{"formula": "the reaction Co(CH3CH(CH3)NCHCHNC(CH3)CH3)(iPr-dad)* → Co(iPr-dad)* + CH3CH(CH3)NCHCHNC(CH3)CH3* on Al/Co-terminated CoAl(110)", "case": "iPr-dad: 1,4-diisopropyl-1,4-diazabutadiene", "xc": "harmonic transition-state theory on r²SCAN+rVV10//rev-vdW-DF2", "remark": "the same calculation in rev-vdW-DF2 missed its lab check on barriers; the energy of spin polarization is rev-vdW-DF2's; the barrier may be far too high, as the path may not begin at the reactant's lowest pose; the slab's lower magnetic state isn't used", "log10 of the backward rate constant in site⁻¹ s⁻¹ at 300 °C and unit coverages": -5.6}
{"formula": "B diffusion into the Al-terminated Al3Ta(110) surface", "case": "B at 1.4 at./nm², from its strongest binding site on the surface to its strongest within 2.15 Å below it", "xc": "RPBE on rescaled rev-vdW-DF2 geometries", "remark": "not checked against measurements; a lower route may have been missed; the saddle leads to a state with a displaced host atom", "energy barrier for the entire pathway, neglecting zero-point vibrational energy [eV]": 0.51}
{"formula": "lone Ag adatom on stepped Co(0001) at the B step (triangular microfacet)", "xc": "transition-state theory on RPBE", "remark": "the same calculation in r2SCAN+rVV10 missed its lab check on barriers; only a scale, as the barrier is under 3 kT", "adatom jump rate per path on the terrace at 25 °C [s⁻¹]": 2.3e+11, "adatom jump rate per path on the terrace at 100 °C [s⁻¹]": 3e+11, "adatom jump rate per path on the terrace at 250 °C [s⁻¹]": 4.1e+11, "adatom jump rate per path on the terrace at 400 °C [s⁻¹]": 4.9e+11}
{"formula": "non-crystalline Si4O5N2", "case": "one H2 molecule, bottleneck of one cell, ring = 7 Si + 3 N + 4 O, d(bottleneck center–nearest atom) = 2.16 Å in the unperturbed host, guest–host d_min = 2.17 Å for H···O", "xc": "transition-state theory on r²SCAN+rVV10", "remark": "not checked against measurements; a learned potential made the glass; the top is approximate, as no saddle converged; uncertain by an order of magnitude or more; a real film may be far more permeable", "log10 permeability coefficient (mol m⁻¹ s⁻¹ Pa⁻¹) for that cell at 25 °C, dilute gas": -26.3, "log10 permeability coefficient (mol m⁻¹ s⁻¹ Pa⁻¹) for that cell at 200 °C, dilute gas": -21.5, "log10 permeability coefficient (mol m⁻¹ s⁻¹ Pa⁻¹) for that cell at 400 °C, dilute gas": -19.1, "log10 permeability coefficient (mol m⁻¹ s⁻¹ Pa⁻¹) for that cell at 900 °C, dilute gas": -16.5}
{"formula": "amorphous Al2O3 with 7.2 OH/nm²", "case": "reaction [C5H7O2]* + Mo(NtBu)2(NMe2)2 → NMe2* + [C5H7O2]Mo(NtBu)2(NMe2)* (Mo(NtBu)2(NMe2)2 = bis(tert-butylimido)bis(dimethylamido)molybdenum) at a full inhibitor layer of acetylacetone (enol) (bound by Hacac + OH* → C5H7O2* + H2O; 3.6 per nm²), less one molecule per cell,, in-plane cell area 1.11 nm², pressure of the gas 10 Pa", "xc": "transition-state theory on r²SCAN+rVV10", "remark": "not checked against measurements; a lower path may exist; crowded by its periodic images; one patch of a glass that a learned potential made; the slab has a lower form; with estimated vibrations", "log10(ν / s⁻¹) of the reaction out of the adsorbed state at 250 °C": 8.4, "log10(k/s⁻¹) from the adsorbed state at 250 °C": -18.0}
{"formula": "the reaction Mo(CH3C(CH2)(CH3)N)* → Mo* + CH3C(CH2)(CH3)N* on Mo(111)", "xc": "RPBE//rev-vdW-DF2", "transition-state energy relative to the adsorbed reactant [eV]": 0.86}
{"formula": "amorphous InGaZnO4 (a-InGaZnO4)", "case": "O atom (bonded to 2 In and 1 Ga; to 2 In, 1 Ga and 1 Zn without the defect; 3.15 Å from the defect) at an O vacancy (charge 0; the missing O was bonded to 2 Ga and 1 Zn; nearest metals Ga at 1.4 Å, Ga at 1.5 Å, Zn at 2.8 Å, In at 2.9 Å and In at 3.4 Å)", "xc": "LAK on r²SCAN geometries", "remark": "such values missed their lab check; a learned potential made the glass; includes a lasting rearrangement of the glass", "¹⁷O quadrupole coupling constant (C_Q) [MHz]": 4.85}
{"formula": "(0001) face of beta-Si3N4 bearing 6.0 NH2 and 6.0 NH species per square nanometre", "case": "surface N atom (bonded to 2 H and Si, and to Ti of the adsorbate; donating 2 H bonds to N; level with the adsorbate-free surface's top heavy atom) beside intact adsorbed TiBr4, surface concentration Γ = 0.67 nm⁻²", "xc": "r²SCAN+rVV10", "minimum N–H bond length [angstrom]": 1.03, "d_max(N–H) [angstrom]": 1.05, "bond length d(N-Si) [angstrom]": 1.81, "distance from surface N to the bonded Ti atom of the adsorbate [angstrom]": 2.10, "minimum hydrogen–acceptor distance in hydrogen bonds donated to nitrogen [angstrom]": 1.85}
{"formula": "β-Ga2O3", "case": "Co interstitial", "xc": "r²SCAN with HSE06 band edges", "remark": "a lower state may be missing; a further charge may be stable", "lowest thermodynamically stable charge state [e]": 0.00}
{"formula": "bare Ir(111)", "case": "surface Ir atom (bonded to 9 Ir, and to O of the adsorbate; level with the adsorbate-free surface's top heavy atom) beside reacted SOCl2 (split into OS (on Ir) and 2 × Cl (on Ir)), coverage 0.98 per nm²", "xc": "RPBE ΔSCF on r²SCAN+rVV10 geometries", "remark": "other products may be lower", "Ir 4f7/2 XPS peak position on a Fermi-referenced binding-energy scale calibrated with one measured line [eV]": 60.67, "Ir 4f7/2 binding energy shift relative to the substrate peak [eV]": -0.13}
{"formula": "amorphous In-Zn mixed oxide with a molar In-to-Zn ratio of 1:2", "case": "Zn atom (bonded to 4 O; 2.40 Å from the defect) at interstitial H (charge -1; as a hydroxyl; nearest metals Zn at 2.4 Å, In at 2.4 Å, In at 2.8 Å, Zn at 3.0 Å and In at 3.0 Å)", "xc": "LAK on r²SCAN geometries", "remark": "such values missed their lab check; a learned potential made the glass; it may ionize in a larger cell; metals trap two of the electrons, and in HSE06 such forms are almost never as stable as charge +1", "QCC C_Q for Zn-67 [MHz]": -18.6}
{"formula": "an O vacancy in amorphous In-Ga-Zn oxide (In:Ga:Zn = 1:1:4)", "case": "156-atom sample no. 1", "xc": "HISS + transition-state theory with r²SCAN prefactors", "remark": "a learned potential made the glass; not checked against measurements", "log10 D (cm²/s) at 100 °C, E_F at the CBM, with trapping in charge state 0": -31.1, "log10 D (cm²/s) at 200 °C, E_F at the CBM, with trapping in charge state 0": -24.7, "log10 D (cm²/s) at 300 °C, E_F at the CBM, with trapping in charge state 0": -20.4, "log10 D (cm²/s) at 400 °C, E_F at the CBM, with trapping in charge state 0": -17.4}